First-principles data

Formula  Space group  Method  Density [g/cm^3]  Mean NN distance [Å]  a-axis length [Å]  c-axis lattice parameter [Å]
NbZrO4  #115  DFT-PBE  6.165  2.059  3.593  5.176